{"compound": "CH2-for-S substitution in a suspended 2H-WS2 monolayer", "method": "dielectric-dependent range-separated hybrid r2SCAN", "stable defect charge q (E_F = midgap) [e]": 0.00, "q of the only stable charge state [e]": 0.00}
{"compound": "single O atom adsorbed on a suspended 2H-WSe2 monolayer", "method": "HSE", "stable defect charge q (E_F = midgap) [e]": 0.00, "q of the only stable charge state [e]": 0.00}
{"compound": "C_S in freestanding 1L MoS2 (2H phase, biaxial strain ε = +2%)", "method": "dielectric-dependent range-separated hybrid r2SCAN", "stable defect charge q (E_F = midgap) [e]": 0.00, "highest stable charge state [e]": 0.00, "stable charge state, min. [e]": -1}
{"compound": "S-substitutional Bi in freestanding ML 1T-SnS2", "method": "HSE", "remark": "a further charge may be stable; a charge is only barely stable", "stable defect charge q (E_F = midgap) [e]": 1, "highest stable charge state [e]": 2, "stable charge state, min. [e]": -1}
{"compound": "vacancy of B in free-standing monolayer h-BN", "method": "HSE", "stable defect charge q (E_F = midgap) [e]": -1, "highest stable charge state [e]": 0.00, "stable charge state, min. [e]": -1}
{"compound": "NH-for-Se substitution in a suspended 2H-MoSe2 monolayer", "method": "rev-vdW-DF2", "stable defect charge q (E_F = midgap) [e]": 0.00}
{"compound": "OH-for-Te substitution in a suspended 2H-MoTe2 monolayer", "method": "rev-vdW-DF2", "stable defect charge q (E_F = midgap) [e]": 1}